Calculated properties

c-indium oxide, Ga_{In}–Mg_{In}, charge 0, spin 1/2, on the In site with 6 O at a mean 2.18 Å and the In site with 6 O at a mean 2.19 Å, about C1 symmetry, nucleus: In with 6 O at 2.11 to 2.33 Å, 2.33 Å from the atom with the most spin | r2SCAN on HSE06 geometries (remark: a lower, rearranged state exists) | ¹¹⁵In nuclear quadrupole coupling constant: 177 MHz | ∫(ρ↑ − ρ↓) dV over the atom's Voronoi cell: -0.005 electrons
monoclinic gallium oxide, In_{Ga}–Zn_{Ga}, charge 0, spin 1/2, on the Ga site with 4 O at a mean 1.84 Å and the Ga site with 6 O at a mean 2.00 Å, about Cs symmetry, nucleus: In with 6 O at 2.07 to 2.20 Å, part of the defect, 3.7 Å from the atom with the most spin | r2SCAN on HSE06 geometries | ¹¹⁵In nuclear quadrupole coupling constant: 116 MHz | ∫(ρ↑ − ρ↓) dV over the atom's Voronoi cell: 0.000 electrons
wurtzite gallium nitride (P6₃mc), In_{Ga}–Va_{N}, charge 0, spin 1/2, about Cs symmetry, nucleus: In with 3 N at 2.15 to 2.20 Å, part of the defect, 2.86 Å from the atom with the most spin | PBEsol on HSE06 geometries | ¹¹⁵In nuclear quadrupole coupling constant: -27.7 MHz | ∫(ρ↑ − ρ↓) dV over the atom's Voronoi cell: 0.078 electrons